First-principles data

When Sr2FeTiO6 (R-3m) is calculated with r2SCAN+U (remark: the crystal is unstable), the O<sub>2</sub> release energy is 0.39 eV per molecule.
We ran r2SCAN+rVV10 on Ge<sub>2</sub>SiO<sub>6</sub> (#12) and found that its E<sub>f</sub> is -2.18 eV atom⁻¹.
When chromium tantalate (CrTaO<sub>4</sub>) (#109) is calculated with MS2, the net spin moment is 0.00 Bohr magnetons per atom.
When CsPd3S4 (P6/mmm) is calculated with DFT (r2SCAN), the E<sub>f</sub> is -0.60 eV atom⁻¹.
We ran DFT (r2SCAN) on Y4ThN5 (R-3m) and found that its surface energy for the energetically favored orientation and termination is 1.07 J/m^2 and its Φ (lowest-energy face, lowest-energy termination) is 1.76 eV.
When barium plutonate (BaPuO<sub>3</sub>) (#62) is calculated with hybrid DFT (HSE06), the calculated E<sub>g</sub>^dir is 2.81 eV and the calculated energy gap including spin-orbit interaction is 2.75 eV.
We ran r2SCAN+U on NiSb2O4 (P42/mbc) and found that its density ρ is 5.75 g/cm³ and its energy above the convex hull of competing phases is -28 meV per atom.
We ran DFT (r2SCAN) on the cobalt gallium germanide Co<sub>4</sub>GaGe<sub>5</sub> (#164) and found that its net spin moment is 0.00 Bohr magnetons per atom.
When the magnesium platinum oxide Mg<sub>2</sub>PtO<sub>4</sub> (#91) is calculated with hybrid DFT (HSE06), the calculated band gap E<sub>g</sub> is 3.71 eV.
We ran r2SCAN+rVV10 on CsTi<sub>6</sub>GaSi<sub>9</sub>Te<sub>2</sub> (#115) and found that its net spin moment is 0.00 Bohr magnetons per atom.
When the (011) surface of LaP5O14 (P21/c) (on: cation) is calculated with DFT (r2SCAN), the cation-site H<sub>2</sub>O adsorption energy is -1.46 eV, the cation-site NH<sub>3</sub> adsorption energy is -1.47 eV and the relative energy of adsorption ΔE<sub>ad</sub>(H<sub>2</sub>O) − ΔE<sub>ad</sub>(NH<sub>3</sub>) at a surface metal or metalloid ion is 0.01 eV.
When the silver copper oxide AgCu<sub>2</sub>O<sub>4</sub> (#4) is calculated with DFT (r2SCAN), the shear modulus is 46 GPa and the E-modulus is 119 GPa.
When Fe2Ni7 (P-31m) is calculated with DFT (r2SCAN), the E<sub>f</sub> is -0.04 eV atom⁻¹.
We ran r2SCAN+rVV10 on the (4-3-11) surface of KBa7Bi3Te3 (R3) and found that its surface formation energy is 0.57 J/m^2.
When Zr<sub>4</sub>Ru<sub>3</sub>Ag<sub>2</sub> intermetallic (#139) is calculated with DFT (r2SCAN), the density ρ is 9.05 g/cm³, the energy above the convex hull of competing phases is 49 meV per atom, the cohesive energy is 5.72 eV atom⁻¹ and the density of states at the Fermi energy is 0.57 per eV per atom.
We ran RPBE on a (112) slab of Pt<sub>2</sub>ZnAl intermetallic (#139) (remark: on (112), C next to Pt, O to Al and Zn) and found that its RPBE activation energy for CO<sub>2</sub> dissociation from the gas phase is 0.68 eV, its RPBE transition-state energy for CO<sub>2</sub> dissociation is 0.68 eV and its RPBE dissociative adsorption energy of CO<sub>2</sub> (adjacent fragments) is 0.46 eV.
We ran DFT (r2SCAN) on a (111) slab of tantalum ruthenium tin telluride Ta<sub>2</sub>Ru<sub>2</sub>SnTe (#122) (remark: may be polar) and found that its surface formation energy is 2.08 J/m^2.
We ran r2SCAN+rVV10 on the lithium interstitial (Li<sub>i</sub>) in magnesium tin selenide Mg<sub>25</sub>SnSe<sub>27</sub> (#107) and found that its volume change on inserting one Li atom is 2.7 Å3 and its change in the cell's net magnetic moment due to a single lithium interstitial is 0.88 Bohr magnetons.
When Mo<sub>4</sub>Co<sub>3</sub> intermetallic (#191) is calculated with DFT (r2SCAN), the net spin moment is 0.69 Bohr magnetons per atom.
When Mg<sub>2</sub>Sb<sub>3</sub>I (#15) is calculated with r2SCAN+rVV10, the E<sub>f</sub> is -0.45 eV atom⁻¹.
When Sb<sub>7</sub>Te (#166) is calculated with r2SCAN+rVV10, the E<sub>f</sub> is 0.07 eV atom⁻¹.
When PbLu<sub>15</sub>W<sub>7</sub>TcO<sub>48</sub> (#1) is calculated with r2SCANh, the E<sub>f</sub> is -3.12 eV atom⁻¹.
We ran r2SCAN+rVV10 on the cesium scandium telluride CsScTe<sub>2</sub> (#166) and found that its Wulff-shape surface energy Σγ_hkl A<sub>hkl</sub>/ΣA_hkl is 0.33 J/m^2, its particle flatness (Wulff model) is 1, its elongation of the equilibrium morphology is 1.17 and its energy of formation of a 5 nm nanocrystal is -1.378 eV atom⁻¹.
When a (100) slab of La<sub>2</sub>Ni<sub>2</sub>Ga intermetallic (#71) (NM calculation) is calculated with DFT (r2SCAN), the work function Φ is 2.12 eV.